We ran r2SCAN+D3(BJ)-ATM on LuBiO4 in No. 15 and found that its effective mass of electrons is 0.29 mₑ.
When ordered Sc0.5In0.5N in No. 141 is calculated with DFT-r2SCAN, the effective mass of electrons is 0.22 mₑ.
We ran DFT-HSE06 on ordered RbLiSe0.5Te0.5 in No. 99 and found that its effective mass of electrons is 0.26 mₑ.
When NaYSSe in No. 160 is calculated with HISS, the effective mass of electrons is 0.50 mₑ.
We ran r2SCAN+rVV10 on RaPbSeO6 in No. 149 and found that its effective mass of electrons is 0.40 mₑ.
When Be3CdS2Se2 in No. 160 is calculated with DFT-r2SCAN, the effective mass of electrons is 0.39 mₑ.
We ran DFT-PBEsol on Cs2TeI4 in I4/mmm and found that its effective mass of electrons is 0.49 mₑ.
We ran DFT-r2SCAN on LiGeP in No. 156 and found that its effective mass of electrons is 0.39 mₑ.
We ran DFT-r2SCAN on AgPbAsO4 in P-1 (remark: doubtful) and found that its effective mass of electrons is 0.76 mₑ.
When ordered LiSe0.75S0.25 in No. 156 is calculated with MS2, the effective mass of electrons is 0.37 mₑ.
We ran BLYP on Sc5GaN6 in No. 10 and found that its effective mass of electrons is 0.25 mₑ.
We ran DFT-PBEsol on B4CO4 in No. 82 and found that its effective mass of electrons is 0.55 mₑ.
We ran r2SCAN+rVV10 on PdSnSe3 in No. 12 and found that its effective mass of electrons is 0.31 mₑ.
When Pb3SnTe4 in C2/m is calculated with DFT-HSE06 (remark: doubtful), the effective mass of electrons is 0.14 mₑ.
We ran mTASK on BaGa2PbO6 in R-3 and found that its effective mass of electrons is 0.54 mₑ.
We ran DFT-PBEsol on Al7P5As2 in No. 160 and found that its effective mass of electrons is 0.32 mₑ.
When Pb3HgSe3Te in No. 160 is calculated with HSEsol, the effective mass of electrons is 0.18 mₑ.
We ran DFT-r2SCAN on CaAuO2 in C2/m and found that its effective mass of electrons is 0.40 mₑ.
We ran LMBJ on ordered Ba0.5Sr0.5HfO3 in No. 44 and found that its effective mass of electrons is 0.68 mₑ.
When CaCu2SiS4 in I-42m is calculated with DFT-r2SCAN (remark: doubtful: two programs disagree under PBEsol), the effective mass of electrons is 0.92 mₑ.
When RbBTiO4 in No. 216 is calculated with SCAN (remark: doubtful), the effective mass of electrons is 4.63 mₑ.
When AgHgPO4 in No. 7 is calculated with DFT-PBEsol, the effective mass of electrons is 0.52 mₑ.
We ran DFT-PBEsol on ordered Cd0.25Hg0.25Zn0.5S in No. 38 and found that its effective mass of electrons is 0.10 mₑ.
We ran DFT (LDA) on Al2BP2As in No. 156 and found that its effective mass of electrons is 0.34 mₑ.
We ran DFT (LDA) on CaMg2In2N4 in No. 8 and found that its effective mass of electrons is 0.14 mₑ.
We ran TASK on LiScAuIn in No. 216 and found that its effective mass of electrons is 0.68 mₑ.
We ran rev-vdW-DF2 on ordered AlP0.8Sb0.2 in No. 44 and found that its effective mass of electrons is 0.32 mₑ.
We ran DFT-PBEsol on Cs2TaOI4Br in No. 107 (remark: doubtful) and found that its effective mass of electrons is 0.72 mₑ.
When ordered LiAl0.5Ga0.5I4 in No. 5 is calculated with PBEsol+D3(BJ) (remark: doubtful), the effective mass of electrons is 2.46 mₑ.
We ran DFT-PBEsol on BaSrZnTeO6 in Cm and found that its effective mass of electrons is 0.31 mₑ.
When Cd2GeSiP4 in I-4 is calculated with TASK (remark: doubtful), the effective mass of electrons is 0.28 mₑ.
When Mg3Zn3S2Te2Se2 in No. 8 is calculated with DFT-HSE06, the effective mass of electrons is 0.19 mₑ.